{"formula": "tetragonal niobium trialuminide", "sg": "I4/mmm, no. 139", "case": "D0₂₂, (110)[1-10] shear, other stress components relaxed", "xc": "r2SCAN", "distance between the Nb-Al neighbours that the load stretches most (at 0% shear strain) [Å]": 2.875, "distance between the Nb-Al neighbours that the load stretches most (at 1.4% shear strain) [Å]": 2.885, "distance between the Nb-Al neighbours that the load stretches most (at 3.5% shear strain) [Å]": 2.901, "distance between the Nb-Al neighbours that the load stretches most (at 7% shear strain) [Å]": 2.930, "distance between the Nb-Al neighbours that the load stretches most (at 10.5% shear strain) [Å]": 2.962, "distance between the Nb-Al neighbours that the load stretches most (at 14% shear strain) [Å]": 2.996}